First-principles data

When the product complex of the gas-phase ligand exchange Ru(acac)2(CO)2 + BH3 → RuH(acac)(CO)2 + BH2OC(CH3)(CHC(CH3)(O)) (singlet; acac: acetylacetonate) is calculated with ωB97X-V, the distance between the B and O atoms that become bonded in the reaction is 1.50 Å and the Mayer bond order (MBO) of the B–O bond created during the reaction is 1.71. When the transition state of the gas-phase ligand exchange MoO2(acac)2 + BH3 → MoH(O)2(acac) + BH2OC(CH3)(CHC(CH3)(O)) (singlet path, step 2 of 2; acac: acetylacetonate) is calculated with ωB97X-D3(BJ), the distance between the B and O atoms that become bonded in the reaction is 1.39 Å and the Mayer bond order (MBO) of the B–O bond created during the reaction is 1.12.